Simulation summary

- tetragonal AlPtTi2 (I4/mmm): r2SCAN enthalpy of formation -0.70 eV atom⁻¹
- AuSbSO2F6 (P21/c): r2SCAN enthalpy of formation -1.75 eV atom⁻¹
- tetragonal TiZr7Ag32Se32 (I-42m): HSEsol enthalpy of formation -0.59 eV atom⁻¹
- Bi2OSe2 (P4/nmm): HSE06+D3 enthalpy of formation -0.68 eV atom⁻¹
- tetragonal PdTeI (P42/mmc): r²SCAN+rVV10 enthalpy of formation -0.35 eV atom⁻¹
- rhombohedral InPd3Sr2 (R-3m): r²SCAN+rVV10 enthalpy of formation -0.67 eV atom⁻¹
- spinel cobalt chromite (Fd-3m): r²SCAN+rVV10 enthalpy of formation -2.17 eV atom⁻¹ [observed: formation enthalpy -1437.5 kJ/mol (298.15 K)]
- BiZr4Te3 (P-6m2): r2SCAN enthalpy of formation -0.81 eV atom⁻¹
- CsK2 (Fd-3m): r²SCAN+rVV10 enthalpy of formation 0.00 eV atom⁻¹
- monoclinic CrSO4F (C2/c): r²SCAN+U enthalpy of formation -2.04 eV atom⁻¹
- monoclinic TiBiO3Br (C2/m): HSE06 enthalpy of formation -2.13 eV atom⁻¹
- Ni2Mn3O8 (C2/m): r²SCAN+U enthalpy of formation -1.67 eV atom⁻¹
- WSeS (P-3m1): r²SCAN+rVV10 enthalpy of formation -0.75 eV atom⁻¹
- trigonal LaGeI (P-3m1): rev-vdW-DF2 enthalpy of formation -1.15 eV atom⁻¹
- monoclinic LiSiF5 (C2/c): r²SCAN+rVV10 enthalpy of formation -3.37 eV atom⁻¹
- rhombohedral Co15La2Li2 (R-3m): r2SCAN enthalpy of formation 0.03 eV atom⁻¹
- Sm5Ga2Te2 (Cmce): r2SCAN enthalpy of formation -1.11 eV atom⁻¹
- monoclinic Bi2Pd3S2 (C2/m): r²SCAN+rVV10 enthalpy of formation -0.39 eV atom⁻¹
- monoclinic LiAg3Ir4S8O32 (C2/m): HSE06 enthalpy of formation -1.12 eV atom⁻¹
- trigonal Sc2CF2 (P-3m1): r²SCAN+rVV10 enthalpy of formation -2.73 eV atom⁻¹
- monoclinic VIrO5 (C2/c): r²SCANh enthalpy of formation -1.55 eV atom⁻¹
- monoclinic CoMgAs2O7 (P21/c): r²SCAN+U enthalpy of formation -1.79 eV atom⁻¹
- monoclinic CuZr2As (P21/m): r2SCAN enthalpy of formation -0.81 eV atom⁻¹
- hexagonal Co3MnNb2 (P63/mmc): r2SCAN enthalpy of formation -0.08 eV atom⁻¹